First-principles data

1. Al5As7GaIn [Cm], -1% [010] uniaxial strain: vdW-DF-C09 electron band mass 0.08 m0
2. HfO6Sr2Ti [I4/m]: DFT-PBEsol (remark: doubtful) electron band mass 0.76 m0
3. SnPtS4 [C2/m]: DFT (r2SCAN) electron band mass 0.45 m0
4. HgPbTe2 [P3m1]: rVV10 (remark: doubtful: the gap is so narrow that the bands may be inverted) electron band mass 0.09 m0
5. GaIn2P3 [Imm2]: GLLB-SC electron band mass 0.11 m0
6. LaNb2O8Sc [I-4], +3% [001] uniaxial strain: DFT-PBE (remark: doubtful) electron band mass 2.08 m0
7. tungsten disulphide [P63/mmc]: DFT-PBE electron band mass 0.50 m0
8. Ca2O6SbTa [I4/m]: DFT-PBEsol electron band mass 0.55 m0
9. GeHfO8Si2 [P2/m]: DFT-PBE electron band mass 0.56 m0
10. platinum ditelluride, 2D form, +0.75% uniaxial strain along the shortest lattice vector: DFT (r2SCAN) (remark: doubtful) electron band mass 0.38 m0
11. Al2LuO6Y [P4/mmm]: DFT-PBE electron band mass 0.46 m0
12. GeCO4 [F-43m]: LAK electron band mass 0.50 m0
13. cubic perovskite cesium calcium fluoride: DFT-PBE electron band mass 0.45 m0
14. Ca3N4SrZn2 [Amm2], (001) biaxial strain, ε = +0.75%: DFT (LDA) electron band mass 0.33 m0
15. zinc-blende aluminium phosphide, lattice fixed to that of GaP: DFT-PBEsol electron band mass 0.31 m0
16. Cs2F2GaH4Li [C2/m]: DFT (LDA) electron band mass 0.54 m0